- Zr<sub>2</sub>Ir<sub>3</sub>PtSi<sub>4</sub> (No. 115): DFT-r2SCAN permittivity at 633 nm (ε1) 2.0, permittivity at 633 nm (ε2) 19